Computed values

[a mean-field microkinetic model on rev-vdW-DF2 (worse than guessing on published processes)] Rh thermal ALD on Rh(100) with Rh(acac)(COD) as the precursor and O₂ as the co-reactant, doses: 10 Pa for 2 s then 100 Pa for 10 s, with 5 s purges, acac: acetylacetonate, cod: 1,5-cyclooctadiene (remark: this model missed its lab check; the model has no sink for the precursor's carbon, so any that stays limits growth; no sign that the precursor is stable; saturation is unsure, as dense layers rebuild the surface; the precursor may go on decomposing, so the real window may end far lower; the film may be impure): upper edge of the ALD window within the scanned range of 50 to 400 °C = 400 °C
[a mean-field microkinetic model on r²SCAN+rVV10//rev-vdW-DF2 (worse than guessing on published processes)] thermal ALD of TiSi2 on Si-terminated C49-TiSi2(021) (axes a < c < b) from TiF4, then SiH3Cl, doses: 10 Pa for 2 s then 100 Pa for 10 s, with 5 s purges (remark: this model missed its lab check; some by-products' volatility is assumed; saturation is unsure, as dense layers rebuild the surface; a dose's limit may be the assumed depth at some temperatures; near this end, the outcome rests on a by-product's vapour pressure, which is very unsure): upper edge of the ALD window within the scanned range of 50 to 400 °C = 400 °C
[a mean-field microkinetic model on rev-vdW-DF2 (worse than guessing on published processes)] Ir(100) surface under thermal ALD of Ir with Ir(CH₂CHCH₂)(CO)₃, O₂ and H₂ supplied in turn, doses: 10 Pa for 2 s then 100 Pa for 10 s then 100 Pa for 10 s, with 5 s purges (remark: this model missed its lab check; the precursor already loosens a ligand as it lands; the model has no sink for the precursor's carbon, so any that stays limits growth; no sign that the precursor is stable; the precursor may go on decomposing, so the real window may end far lower; the film may be impure; the window has gaps): upper edge of the ALD window within the scanned range of 50 to 400 °C = 275 °C
[a mean-field microkinetic model on rev-vdW-DF2 (worse than guessing on published processes)] three-step thermal ALD cycle Ru(Me-amd)2(CO)₂ → O₂ → H₂ depositing Ru on Ru(101̄1), doses: 10 Pa for 2 s then 100 Pa for 10 s then 100 Pa for 10 s, with 5 s purges, Me-amd: N,N'-dimethylacetamidinate (remark: this model missed its lab check; the precursor already loosens a ligand as it lands; the model has no sink for the precursor's carbon, so any that stays limits growth; no sign that the precursor is stable; saturation is unsure, as dense layers rebuild the surface; the precursor may go on decomposing, so the real window may end far lower; the film may be impure): upper edge of the ALD window within the scanned range of 50 to 400 °C = 400 °C